DFT results

According to r2SCAN molecular dynamics, the recoil ejection of Br from the surface of initially clean Cu(111) with 1.5 Br atoms added per nm² (one trajectory with 3.488 eV imparted along the outward normal to the topmost atom, Br, held to the surface by 3 Br-Cu bonds, 0.66 nm² surface cell at 0 K) has a peak pull-back force F_max(Br) of 1.69 eV/Å, an outward normal displacement of Br at peak force of 0.77 Å, a polar emission angle as the Br comes clear of the surface of 0 °, a lateral kinetic energy of the Br atom as it clears the surface of 0.00 eV, a total kinetic energy of the slab atoms at the moment the Br comes clear of 0.09 eV and a largest slab-atom displacement at the moment the ejected Br comes clear of 0.13 Å.